First-principles data

Crystal; Space group; Case; Functional; Remark; Formation energy per atom [eV per atom]
Sb4S3Te3; Cm; sheet, 1 layer; PET-OMAD-S+D3(BJ) (machine-learned potential); -; -0.10
TiIrSi2; #31; -; DFT-PBEsol; doubtful: it includes the strain energy of another functional's geometry; -0.65
thortveitite-type indium germanate; -; -; DFT-PBE; doubtful: it includes the strain energy of another functional's geometry; -1.57
GeSiN2O; #4; -; SevenNet-l3i5 (machine-learned potential); -; -1.11